First-principles data

MnFeGa12 in Amm2, neutral Ga vacancy (next to 1 Fe, 9 Ga and 1 Mn), 28-atom cell / PBEsol (remark: doubtful: a label or description may not fit the structure that was computed) / density of states within about 0.4 eV of the Fermi level 0.388 states/eV per atom
CaLaPt$_{2}$Ni$_{6}$B$_{2}$ in P6/mmm, no. 191, point defect La$_{Pt}^{0}$, 36-atom supercell / BLYP / density of states within about 0.4 eV of the Fermi level 0.403 states/eV per atom
Mg4Ce2PtCu in Pm / mBEEF (remark: doubtful: the average over energy may be far from the value at the Fermi level itself, and can even change the other way) / density of states within about 0.4 eV of the Fermi level 1.038 states/eV per atom / spin polarisation near the Fermi level 50.33 %
AuBa2Te2F2 in P-4m2, no. 115, neutral vacant Ba site, 28-atom cell / HSE06 / density of states within about 0.4 eV of the Fermi level 0.408 states/eV per atom
lutetium copper oxide (LuCu$_{6}$O$_{8}$) in I4/mmm, no. 139, point defect N$_{O}$, substitution level 1/16 / r2SCAN+SOC / density of states within about 0.4 eV of the Fermi level 0.435 states/eV per atom
Co$_{4}$Ni$_{3}$ intermetallic in P6$_{3}$/m, no. 176 / SOGGA / density of states within about 0.4 eV of the Fermi level 1.067 states/eV per atom / spin polarisation near the Fermi level -66.04 % / largest spin moment on one atom 1.668 μB
FeB in Cmcm, As substituting for Fe, 1 in 12 / r²SCAN / density of states within about 0.4 eV of the Fermi level 0.535 states/eV per atom / spin polarisation near the Fermi level -36.83 % / net spin moment of the cell 19.57 μB / largest spin moment on one atom 2.149 μB
scandium hafnium telluride (ScHfTe$_{4}$) in P2/m, no. 10, point defect Nb$_{Hf}$, substitution level 1/4 / r2SCAN+D3(BJ) / density of states within about 0.4 eV of the Fermi level 0.326 states/eV per atom
HfSbTe in C2/m, no. 12 / r²SCAN / density of states within about 0.4 eV of the Fermi level 0.206 states/eV per atom
vanadium silicide (V$_{5}$Si$_{3}$) in P6$_{3}$/mcm, no. 193, point defect Ti$_{V}$ (15-fold site), substitution level 1/20 / PBEsol / density of states within about 0.4 eV of the Fermi level 0.822 states/eV per atom / largest spin moment on one atom 0.000 μB
Ag4AlGa in Pmc21 / HISS+SOC / density of states within about 0.4 eV of the Fermi level 0.225 states/eV per atom
Ta$_{2}$TiSi$_{3}$C$_{6}$ in P3m1, no. 156, point defect Si$_{Ta}^{0}$ (site 2 of 2), 36-atom supercell / SG4 / density of states within about 0.4 eV of the Fermi level 0.249 states/eV per atom